crystal & space group & functional & remark & magnetic moment [μB/atom] \\
\hline
CrTi$_3$N$_4$ & Pm-3m & DFT (r2SCAN) & - & 0.29 \\
H$_{4}$MnO$_{6}$P$_{2}$ & C2/c & r2SCAN+U+rVV10 & - & 0.00 \\
Sr$_4$HfTiGe$_2$O$_{12}$ & P3$_2$21 & DFT (r2SCAN) & - & 0.00 \\
Zr$_2$N$_2$Po & P4$_2$/nmc & r2SCANh & - & 0.00 \\
Bi$_2$S$_3$ & Ia-3 & r2SCAN+rVV10 & - & 0.00 \\
Pd$_2$PTe$_3$ & P-3m1 & DFT (r2SCAN) & - & 0.00 \\
Bi2Cd3OF10 & R-3m & r2SCAN+rVV10 & - & 0.00 \\
La$_6$PdGa$_2$ & P-62m & DFT (r2SCAN) & - & 0.00 \\
InP & P4$_2$/mnm & r2SCAN+rVV10 & - & 0.00 \\
NaSc3In2Se6 & Cmcm & DFT (r2SCAN) & - & 0.00 \\
zincblende YN & - & DFT (r2SCAN) & - & 0.00 \\
CaNi$_2$Zn$_3$ & P6/mmm & DFT (r2SCAN) & - & 0.00 \\
NaSnB$_3$ & R-3m & DFT (r2SCAN) & - & 0.00 \\
Ga2S3 & Imm2 & hybrid DFT (HSE06) & - & 0.00 \\
MgZn2BeTe4 & Pmn21 & r2SCAN+rVV10 & - & 0.00 \\
BeZrTe & Cmcm & DFT (r2SCAN) & - & 0.00 \\
LiNbSiO5 & Cmme & DFT (PBEsol) & - & 0.00 \\
Ag2BeSiSe2S2 & P1 & r2SCAN+rVV10 & - & 0.00 \\
Be$_2$SiC$_2$ & P-4m2 & DFT (r2SCAN) & - & 0.00 \\
AgAu2Al3O6 & Cmcm & DFT (r2SCAN) & - & 0.00 \\
NbW$_2$B & P4$_2$/n & DFT (r2SCAN) & - & 0.00 \\
Mn7Ni2Ga7 & Pmm2 & DFT (r2SCAN) & - & 0.00 \\
Ba5PS3 & P2/m & r2SCAN+rVV10 & the magnetic order is undecided & 0.10 \\
HfGe$_2$ & P-4m2 & DFT (r2SCAN) & - & 0.00 \\
PaVO$_5$ & P2$_1$/c & DFT (r2SCAN) & - & 0.00 \\
NiRhCu2ZnAl3 & R3m & HSEsol & - & 0.00 \\
AgBi$_{11}$Ta$_4$O$_{28}$ & P1 & DFT (r2SCAN) & - & 0.00 \\
CaHgSn & P6$_3$mc & DFT (r2SCAN) & - & 0.00 \\
BiSbTe$_4$ & P2/m & r2SCAN+rVV10 & - & 0.00 \\
Ca$_4$Cd$_2$As$_2$Te$_3$ & P-3m1 & r2SCAN+rVV10 & - & 0.00 \\
Cs$_8$TaMo$_3$O$_{16}$ & P-1 & r2SCAN+U & the magnetic order is undecided & 0.04 \\
Ag$_2$InGaO$_4$ & P-3m1 & hybrid DFT (HSE06) & - & 0.00 \\